First-principles data

According to r2SCAN+rVV10, orthorhombic Pbca (antipolar) Hf0.5Zr0.5O2 doped with V at a 12.5% cation-site fraction, charge balanced by cation vacancies at a 3.12% cation-site fraction (fully relaxed Zr14Hf13V4O64 supercell, one special quasi-random structure) (remark: not checked against measurements) has an energy relative to the polar o-phase (Pca2_1) of 26.2 meV per formula unit.
According to r2SCAN+rVV10, t-phase Hf0.5Zr0.5O2 (space group P42/nmc) with 18.8 cation% Sn (fully relaxed Hf13Zr13Sn6O64 supercell, one special quasi-random structure) (remark: this method missed its lab check) has an energy relative to the polar o-phase (Pca2_1) of 40.6 meV per formula unit.
At the HSE06 on r2SCAN+rVV10 geometries level, the monoclinic P21/c phase of ZrO2 with 3.12 cat.% Sn and an uncompensated O-vacancy site fraction of 3.12% (fully relaxed Zr31SnO62 supercell, one special quasi-random structure) (remark: not checked against measurements) shows an energy relative to the polar o-phase (Pca2_1) of -65.3 meV per formula unit.
According to PBEsol, antipolar o-ZrO2 (Pbca) with 9.38% Ba cation substitution compensated by 4.69% vacancies on the O sublattice (fully relaxed Zr29Ba3O61 supercell, one special quasi-random structure) (remark: not checked against measurements; the polar phase is strongly distorted) has an energy relative to the polar o-phase (Pca2_1) of -1.9 meV per formula unit.
According to HSE06 on r2SCAN+rVV10 geometries, non-polar orthorhombic (Pbcn) HfO2 with Al on 6.25% of the cation sites and compensating vacancies on 1.56% of the O sites, with the dopants filling adjacent cation planes in turn, normal to the polar phase's b axis (supercell of Hf30Al2O63, σ_ij = 0 for all components) (remark: not checked against measurements) has an energy relative to the polar o-phase (Pca2_1) of -9.4 meV per formula unit.
According to LDA, ZrO2 with the monoclinic P21/c structure and dual cation substitution by Gd (6.25%) and Nb (6.25%) (fully relaxed Zr28Gd2Nb2O64 supercell, one special quasi-random structure) (remark: not checked against measurements) has an energy relative to the polar o-phase (Pca2_1) of -30.7 meV per formula unit.
According to PBEsol, non-polar orthorhombic (Pbcn) HfO2 with Al on 12.5% of the cation sites and Nb on 12.5% of the cation sites (stress-free, one quasi-random Hf24Al4Nb4O64 cell) (remark: not checked against measurements) has an energy relative to the polar o-phase (Pca2_1) of -2.6 meV per formula unit.
According to LDA, Ge:ZrO2 (monoclinic P21/c, 12.5% cation substitution, dopants clustered on adjacent sites) (supercell of Zr28Ge4O64, σ_ij = 0 for all components) (remark: not checked against measurements; the monoclinic phase is strongly distorted) has an energy relative to the polar o-phase (Pca2_1) of -11.9 meV per formula unit.